Computed values

When tetragonal MnCo₂Pd (P4mm, No. 99) (at a pressure of 6 GPa) is calculated with r²SCAN+rVV10, the magnetization M is 1.94 μB/atom.

We ran HSE06 on CoNiB (Fmmm) and found that its magnetization M is 0.57 μB/atom.

We ran r2SCAN on rhombohedral NbAgCo₃Ni (R3m, No. 160) (biaxial ε∥ = +0.75%, (0001) plane) and found that its magnetization M is 0.70 μB/atom.

We ran MS-B86bl on NbFePt2 (P4/mmm) (on the lattice of NbZnPt2) and found that its magnetization M is 0.32 μB/atom.

When cubic Hf₂TiAl (Fm-3m, No. 225) is calculated with LDA, the magnetization M is 0.21 μB/atom.

We ran LDA on MnCoNi2Te8 (C2/m) (remark: not the ground state) and found that its magnetization M is 0.20 μB/atom.

We ran HSE03 on 2H-VSe₂ and found that its magnetization M is 0.33 μB/atom.

When Fe2Pd4CuPt (Cmmm) (at 16 GPa) is calculated with v2-sregTM, the magnetization M is 0.95 μB/atom.

When hexagonal Mn₆ZnGaSn₄ (P6/mmm, No. 191) is calculated with r2SCAN, the magnetization M is 1.65 μB/atom.

When rhombohedral BaSr₂Mn₂O₈ (R3m, No. 160) is calculated with r2SCAN, the magnetization M is 0.31 μB/atom.

When orthorhombic MgNiO₂ (Pmmm, No. 47) (-4.5% [001] uniaxial strain, lateral dimensions fixed) is calculated with PBEsol+U, the magnetization M is 0.00 μB/atom.

When VPd3 (Pm-3m) is calculated with WC, the magnetization M is 0.31 μB/atom.

We ran vdW-DF on rhombohedral TiO₃ (R-3c, No. 167) (lattice parameters set to IrO₃ values) (remark: doubtful: a missing or small moment may come from starting with too little spin, or none) and found that its magnetization M is 0.00 μB/atom.

We ran r2SCAN on rhombohedral MnAgF₆ (R-3, No. 148) and found that its magnetization M is 0.50 μB/atom.

We ran BEEF-vdW on cubic Fe₂CoSn (F-43m, No. 216) and found that its magnetization M is 1.41 μB/atom.

We ran MGGAC on cubic TiMn₂Ga (Fm-3m, No. 225) (biaxial ε∥ = -2.4%, (001) plane) (remark: doubtful) and found that its magnetization M is 1.25 μB/atom.